| formula | case | theory | remark | result |
|---|---|---|---|---|
| gaseous VH2 | name: vanadium dihydride | ωB97X-D3(BJ) | - | zero-point vibrational energy 0.236 eV |
| methylated a-SiO2 slab modeling SiOCH, bearing 2.8 Si-CH3 groups and 1.4 OH groups per nm² | reaction O-H* + Ru(EtCp)2 → O-Ru(EtCp)* + EtCpH (Ru(EtCp)2 = bis(ethylcyclopentadienyl)ruthenium) at a full inhibitor layer of 1,3-dimethylimidazol-2-ylidene (bound by IMe + H* → C5H9N2*; 0.7 per nm²), surface cell area 1.45 nm², p = 10 Pa | transition-state theory on r2SCAN+rVV10 | not checked against measurements; one patch of a glass that a learned potential made; the slab may have a lower form; with estimated vibrations | Arrhenius parameter Ea for the rate constant from the adsorbed state at 250 °C 2.15 eV; log10 of the prefactor of the reaction from the adsorbed state in s⁻¹ at 250 °C 13.2; base-10 logarithm of the unimolecular rate constant from the adsorbed state in s⁻¹ at 250 °C -7.5; log10 of the back-reaction rate constant in s⁻¹ at 250 °C 6.3; Ea for desorption of the gaseous product (Arrhenius, 250 °C) 1.54 eV; log10(ν_des / s⁻¹) of the gaseous product at 250 °C 19.2 |
| interstitial F at the Σ5 (210)[001] symmetric tilt grain boundary in fluorite NiSi2 | one solute atom per 1.30 nm² | PBEsol | not checked against measurements; the cut leaves faces that lie above the crystal's plain ones | Rice-Wang embrittlement energy per solute atom, signed negative for embrittlers and positive for cohesion enhancers, solute at its lowest-energy site on either fracture surface -1.96 eV |
| H_i defect in amorphous In-Ga oxide, cation ratio In:Ga = 1:1 | - | HSE06 | a learned potential made the glass; not checked against measurements; the RPA puts such levels lower in energy; some of its traps are shallow in r2SCAN, and may ionise in a larger cell | sample-to-sample standard deviation of the ε(+1/-1) charge transition level, each charge state at its most stable site 0.21 eV |